compound  space group  system  theory  remark  result
Au2In  I4/mmm  -  PBEsol  -  density of states within about 0.4 eV of the Fermi level 0.327 states/eV per atom
SrPtCuGa2  P4/nmm  Zn substituting for Ga (5-fold site), 12.5% Zn  HSE06  -  density of states within about 0.4 eV of the Fermi level 0.388 states/eV per atom
trigonal LiTiTe2  P-3m1  (10-10) facet, 10.1 Å film  LDA  -  magnetic moment 0.15 μB per atom
monoclinic Co2Pt5Ni3  C2/m  (100) facet, 4.1 Å film  r2SCAN  -  surface energy 2.23 J/m²
orthorhombic WMo2Ge6  Immm  (010) facet, 16.4 Å film  PBEsol  -  surface energy 1.77 J/m²
Zn2ZrTi3O10  Cm  -  BLYP  -  electron effective mass 2.76 electron masses
orthorhombic Mg2C3  Pnnm  (001) facet, 9.3 Å film  PET-MAD-S 1.6 (machine-learned potential)  -  surface energy 1.13 J/m²
MnFe9Pt2  P4/mmm  -  PBEsol  doubtful  lattice constant a 3.577 Å; lattice constant c 10.83 Å
rhombohedral Sc4PdNi2Cu  R-3m  Cd_Pd defect, 1 in 4  r2SCAN  -  substitution energy 1.64 eV
Nb2MoCo  P4/mmm  (110) surface, 8.9 Å film  SCAN+rVV10  -  calculated band gap 0.00 eV
tetragonal LaZnSi  I-4m2  -  r2SCAN  -  lattice constant a 4.292 Å; lattice constant c 14.58 Å
monoclinic Pb4SnS5  C2/m  (100) facet, 12.0 Å film  r2SCAN  -  electron affinity 3.60 eV
orthorhombic W3TaMo2Al2  Pmm2  -  r2SCAN  -  density of states within about 0.4 eV of the Fermi level 0.336 states/eV per atom; shear modulus (Hill average) 137.5 GPa; Young's modulus (Hill average) 347.2 GPa; energy of mixing from W3Mo3Al2 and W3Ta3Al2 in the Pmm2 structure -22.69 meV/atom; Poisson's ratio (Hill average) 0.263; longitudinal speed of sound in a polycrystal 5.722 km/s
orthorhombic YGe  Pnma  (100) facet, 15.8 Å film  r2SCAN+rVV10  -  density of states within about 0.2 eV of the Fermi level 0.592 states/eV per atom
tetragonal YCu2Ga2  P4/nmm  -  HSE06  -  density of states within about 0.4 eV of the Fermi level 0.384 states/eV per atom
tetragonal Li4Sr4Bi3Sb  I4mm  -  PBEsol  doubtful  static dielectric constant 20.4
Fr2AsOF5  I4mm  (100) surface, 9.5 Å film  PBEsol  doubtful: the cell isn't fully relaxed  calculated band gap 3.18 eV
Cu4Si  I4/m  -  HSEsol  -  volume 11.5 Å³ per atom
rhombohedral ordered Cs0.2Rb0.8I  R-3m  Tl_Rb defect (site 2 of 2), 1 in 12  r2SCAN  -  substitution energy 1.99 eV
Zr3SiGe2  C2/c  -  PBEsol  -  density of states within about 0.4 eV of the Fermi level 0.357 states/eV per atom; energy of mixing from ZrSi and ZrGe in the Cmcm structure 6.446 meV/atom
orthorhombic Ti2Rh5Si  Pbam  neutral Si_Rh defect (next to 6 Rh, 2 Si and 4 Ti), 32-atom cell  PBEsol  -  density of states within about 0.4 eV of the Fermi level 0.394 states/eV per atom
tetragonal ordered ZnSe0.2Te0.8  I-4m2  -  Stillinger-Weber (force field)  -  lowest optical phonon at the zone centre (negative if imaginary) 46.89 cm⁻¹
orthorhombic La2PtGe3  Pmm2  -  BEEF-vdW  -  density of states within about 0.4 eV of the Fermi level 0.489 states/eV per atom
monoclinic TiAu9  C2/m  (010) facet, 4.0 Å film  HSE06  -  work function 4.77 eV